DFT results

When Sn2InIr [Cmcm, No. 63] is calculated with DFT-r2SCAN, the unscreened plasma energy of free electrons is 3.27 eV, the least unscreened plasma energy over polarisations is 2.56 eV, the lowest plasmon is 14.78 eV, the sunlight absorbed by an opaque piece is 44 %, the daylight through a 10 nm film is 16 % and the width of hyperbolic range is 0.00 eV. When pyridine iodine monochloride [P-1, No. 2] is calculated with r2SCAN+rVV10, the bulk modulus is 11 GPa.